Calculated properties

| crystal | symmetry | case | functional | result |
|---|---|---|---|---|
| MgZrF6 | P4/mmm | +1.6% biaxial strain in the (001) plane | PBEsol | energy relative to the unstrained cell 5.412 meV/atom; mean in-plane stress, positive in tension 3.675 GPa |
| hexagonal Cs3Cl2Br | P-6m2, #187 | +1.6% [0001] uniaxial strain, lateral dimensions fixed | LDA | energy relative to the unstrained cell 1.131 meV/atom; uniaxial stress, positive in tension 0.559 GPa |
| trigonal ZnO | P3m1, #156 | uniaxial strain ∥ [11-20]: +1.2% | PET-MAD-S 1.6 (machine-learned potential) | energy relative to the unstrained cell 0.646 meV/atom; uniaxial stress, positive in tension 1.374 GPa |
| ZnS | P63mc | +2% biaxial strain in the (0001) plane | r2SCAN | energy relative to the unstrained cell 7.640 meV/atom; mean in-plane stress, positive in tension 3.151 GPa |
| wurtzite CdTe | P6_3mc, #186 | sheared by +3.6% between the [11-20] and [1-100] axes | PET-OMat-S (machine-learned potential) | energy relative to the unstrained cell 1.759 meV/atom; shear stress 0.424 GPa |
| cubic CO2 | Pa-3, #205 | +3% [110] uniaxial strain, lateral dimensions fixed | r2SCAN+D3(BJ) | energy relative to the unstrained cell 0.181 meV/atom; uniaxial stress, positive in tension 0.552 GPa |
| monoclinic In3Ga4P6As | Cm, #8 | ε_biax = -0.75% in the (100) plane | PET-MAD-S 1.6 (machine-learned potential) | energy relative to the unstrained cell 1.090 meV/atom; mean in-plane stress, positive in tension -1.045 GPa |
| monoclinic Ge13SiC2 | Cm, #8 | uniaxial strain ∥ [001]: -1% | PBEsol | energy relative to the unstrained cell 0.852 meV/atom; uniaxial stress, positive in tension -1.404 GPa |